{"formula": "interstitial H in amorphous Sn-Zn oxide (Sn:Zn = 1:1)", "case": "155-atom sample no. 3, Fermi level at the conduction band minimum, against ½H2", "xc": "HISS", "remark": "a learned potential made the glass; not checked against measurements", "formation energy at the most stable site (charge +1) [eV]": -0.84, "formation energy at the most stable site (charge -1, counting only the hydride at -1) [eV]": 0.75}
{"formula": "interstitial H in non-crystalline Ga2O3", "case": "180-atom sample no. 8, Fermi level at the conduction band minimum, against ½H2", "xc": "hybrid DFT (HSE06)", "remark": "a learned potential made the glass; not checked against measurements", "formation energy at the most stable site (charge -1, as a hydroxyl beside two trapped electrons) [eV]": 0.30}
{"formula": "H at an interstitial site in amorphous Sn-Zn oxide (Sn:Zn = 1:2 at. ratio)", "case": "154-atom sample no. 4, Fermi level at the conduction band minimum, against ½H2", "xc": "DFT (r2SCAN)", "remark": "a learned potential made the glass; not checked against measurements; includes a lasting rearrangement of the glass", "formation energy at the most stable site (charge -1, as a hydroxyl beside two trapped electrons) [eV]": 0.49}
{"formula": "H at an interstitial site in amorphous In-Sn oxide (In:Sn = 9:1 at. ratio)", "case": "153-atom sample no. 1, Fermi level at the conduction band minimum, against ½H2", "xc": "HSE06 (relaxed in HSE06)", "remark": "a learned potential made the glass; not checked against measurements", "formation energy at the most stable site (charge +1) [eV]": -1.73, "formation energy at the most stable site (charge -1, counting only the hydride at -1) [eV]": 1.43}
{"formula": "interstitial H in amorphous In-W oxide (In:W = 5:1)", "case": "165-atom sample no. 4, Fermi level at the conduction band minimum, against ½H2", "xc": "DFT (r2SCAN)", "remark": "a learned potential made the glass; not checked against measurements", "formation energy at the most stable site (charge +1) [eV]": -1.08, "formation energy at the most stable site (charge -1, counting only the hydride at -1) [eV]": 0.73}
{"formula": "amorphous indium gallium tin oxide (In:Ga:Sn = 4:1:1 in atomic ratio) with interstitial hydrogen", "case": "155-atom sample no. 3, Fermi level at the conduction band minimum, against ½H2", "xc": "hybrid DFT (HSE06)", "remark": "a learned potential made the glass; not checked against measurements; includes a lasting rearrangement of the glass", "formation energy at the most stable site (charge -1, as a hydroxyl beside two trapped electrons) [eV]": -0.18}